Calculated properties

crystal & symmetry & system & theory & remark & result \\
\hline
non-crystalline In-Zn oxide of metal composition In:Zn = 1:3 & - & H atom (neighbours Zn at 1.55 Å (which has 3 O), Zn at 1.74 Å (3 O); nearest O at 2.37 and 2.41 Å) at an O vacancy with one H 3.5 Å away (charge -1; as H on metal; the missing O was bonded to 1 In and 3 Zn; the metals nearest to the vacant site are Zn at 1.5 Å, Zn at 2.0 Å, Zn at 2.1 Å, In at 2.1 Å and In at 3.5 Å) & DFT-r2SCAN & such values missed their lab check, which had only other elements; a learned potential made the glass; it may ionize in a larger cell; metals trap two of the electrons, and in HSE06 such forms are almost never as stable as charge +1 & C_Q (e²qQ/h) of ²H 0.066 MHz; quadrupolar asymmetry parameter ηQ 0.47 \\
initially bare TiN(100), then modified (N replaced by O: 5.6 per nm²) & - & recoil ejection of TiO2 from the surface, kick along the outward normal to the group TiO2 as a whole with ligands that it shared with its neighbours, which has 3 Ti-N and 8 O-Ti bonds to the surface and whose Ti lies 0.27 Å below the highest atom, 0.71 nm² cell at 0 K & r2SCAN+rVV10 on r2SCAN geometries & not checked against measurements & energy required to fully detach neutral TiO2 without re-optimisation of either fragment 17.00 eV \\
NbN & P-6m2 & migration of the platinum interstitial & DFT-r2SCAN & - & net atomic charge of Pt from Bader analysis, lowest-energy state -0.91 e; magnetic moment of the platinum atom in the minimum-energy configuration 0 μB; ground-state relaxation volume 27.0 Å3; shortest Pt-N distance in the lowest-energy state 2.04 Å; shortest Pt-Nb distance in the lowest-energy state 2.42 Å \\
[Fe(C10H13N2O8)(H2O)]⁰(aq) & - & pentagonal bipyramidal, sextet, ligand bound by 2 amine N and 4 carboxyl O, protonated at carboxyl O; ligand, in any protonation state: ethylenediaminetetraacetate & ωB97M-V/SMD//B3LYP-D4 with 12 explicit outer waters & - & total charge on the outer waters from IAO population analysis -0.09 e \\
TiSi & Pnma & unsupported nanowire of diameter 1.36 nm with its axis along [010], made, 36 atoms per repeat, as Ti18Si18 & DFT-r2SCAN & magnetic here, unlike the bulk, perhaps spuriously & mean change in bond length after relaxation, relative to the as-cut structure -0.1 %; greatest width of the nanowire between atomic centres 13.4 Å \\
non-crystalline In–Ga–Zn oxide with [In]:[Ga]:[Zn] = 5:1:6 & - & O atom (bonded to 3 In and 1 Zn at 2.05 to 2.37 Å), defect-free, quenched sample 5 & LAK on r2SCAN geometries & such values missed their lab check; a learned potential made the glass & ¹⁷O C_Q 2.03 MHz \\
bare InAs(110) & - & surface In atom (bonded to 3 As, and to F of the adsorbate; 0.4 Å below the adsorbate-free surface's top heavy atom) beside the adsorbed product of the step WF6 → WF5* + F*, coverage 0.64 per nm² & HSE06 ΔSCF on r2SCAN+rVV10 geometries & its lab check passed, but had no case like this; its calibration, in a metal, may not carry over; the product may have lower forms & BE(In 3d5/2) relative to E_vac of the surface prior to adsorption (single-line experimental calibration) 448.95 eV \\
AlN & - & gallium-lithium pair (Ga_{Al}–Li_{Al}), charge -1, spin 1/2, about Cs symmetry, nucleus: N with 3 Al at 1.82 to 1.84 Å and 1 Li at 1.95 Å, 3.36 Å from the atom with the most spin & DFT-HSE06 & - & p-projected spin magnetization within the atom's PAW sphere 0.016 electrons \\